At the one-shot HSE06 on r2SCAN+rVV10 orbitals and geometries level, a slab model of the orthorhombic Pca21 Hf0.5Zr0.5O2 (010) surface (free-standing, 6 cation layers) (polar c axis, alternating Hf and Zr planes, under -3% biaxial strain, clean surfaces) (remark: this method missed its lab check; the k-mesh can miss a band edge) shows an ionisation energy (from the bulk band edge, mean of both faces) of 8.71 eV. According to r2SCAN+rVV10, a freestanding (211)-oriented antipolar Pbca ZrO2 thin film with a thickness of 5 cation layers (hkl relative to a 10.1 Å × 5.3 Å × 5.1 Å cell, unpassivated) (remark: not checked against measurements; the k-mesh can miss a band edge) has an ionisation energy (mean of both faces) of 7.06 eV, an electron affinity (mean of both faces) of 3.06 eV and a calculated band gap (counting any surface states) of 4.0 eV. At the one-shot HSE06 on r2SCAN+rVV10 orbitals and geometries level, a slab model of the monoclinic HfO2 (111) surface (P21/c, free-standing, 5 cation layers) (6 H2O(ads) per side per cell, cell area 49 Å²) (remark: not checked against measurements; some molecules are loosely bound and turn easily; sensitive to the arrangement of H; the k-mesh can miss a band edge) shows an ionisation energy (mean of both faces) of 6.76 eV, an electron affinity (mean of both faces) of 0.82 eV and a calculated band gap (counting any surface states) of 5.9 eV.